First-principles data

(100)-oriented tetragonal TaSiAs surface (space group P4/nmm), 5.2 Å film by r2SCAN+rVV10 → WF 4.82 eV
(11-20)-oriented rhombohedral molybdenum nitride Mo₂N surface (space group R-3m), 7.3 Å film by DFT-PBE → WF 4.10 eV; vs measured: Mo2N (phase not stated): work function 5.33 eV
VOCl, neutral vanadium vacancy (Vac_{V}) in a sheet, 24-atom cell by DFT-PBEsol (remark: doubtful) → WF 5.61 eV
fcc La (space group Fm-3m), (001) surface, 10.2 Å film by DFT-PBE → WF 2.74 eV; vs measured: La (P63/mmc): work function 3.3 eV (thermal work function)
SnP (space group I4mm), (100) surface, 5.7 Å film by PW91 → WF 4.80 eV
WP (space group I41md), (100) surface, 8.0 Å film by DFT-r2SCAN → WF 4.96 eV
WMoC (space group P21/c), (001) surface, 12.2 Å film by r2SCAN+rVV10 → WF 4.33 eV
tetragonal ScTaMnCo intermetallic (space group P4mm), (110)-oriented surface, 6.5 Å film by DFT-PBEsol (remark: doubtful) → WF 4.23 eV
monoclinic Pt₃Au₂Cu intermetallic (space group C2/m), (100)-oriented surface, 12.9 Å film by DFT-PBE → WF 5.26 eV
CdI2-type FeI₂, ultrathin sheet, 1 layer by r2SCAN+rVV10 → WF 5.00 eV
IrAl intermetallic, slab model of the (110) surface, about 11 Å thick, with Zr for the outermost Al by DFT-PBE → WF 3.81 eV
(11-20)-oriented rhombohedral iridium cobalt silicide IrCoSi₄ surface (space group R-3m), 3.9 Å film by DFT-PBE → WF 4.85 eV
NbAs (space group I41md), (100) surface, 6.9 Å film by rev-vdW-DF2 → WF 4.72 eV
(110)-oriented CsCl-type RuAl surface, 8.4 Å film by DFT-PBE → WF 4.68 eV
(110)-oriented monoclinic copper phosphide CuP₂ surface (space group P2₁/c), 7.1 Å film by DFT-PBEsol → WF 4.65 eV
(110)-oriented orthorhombic zirconium titanium silicide ZrTiSi₄ surface (space group F222), 6.4 Å film by WC → WF 3.80 eV
orthorhombic TiW₂ intermetallic (space group Fmmm), (100)-oriented surface, 4.7 Å film by DFT-PBEsol → WF 3.73 eV
tungsten molybdenum silicide WMoSi₄, slab model of the (100) surface, about 8 Å thick ({001} on the underlying tetragonal axes), with Ge for the outermost Si by DFT-PBE → WF 4.41 eV
Ni2GeSi (space group P21), (001) surface, 4.6 Å film by DFT-PBE → WF 4.45 eV
Mo2GeSi3 (space group Amm2), (010) surface, 6.8 Å film by DFT-PBEsol → WF 4.27 eV
monoclinic CrPSe₄ (space group C2/m), ultrathin sheet, 2 layers by rev-vdW-DF2 → WF 5.38 eV
ruthenium oxide RuO₂, slab model of the (100) surface, about 9 Å thick, with S for the outermost O by DFT-PBEsol → WF 5.45 eV
Zr₂PtCu intermetallic, slab model of the (110) surface, about 9 Å thick, with Au for the outermost Cu by DFT-PBEsol → WF 3.85 eV
(001)-oriented monoclinic ruthenium cobalt silicide RuCoSi₂ surface (space group P2₁), 9.1 Å film by DFT-r2SCAN → WF 4.45 eV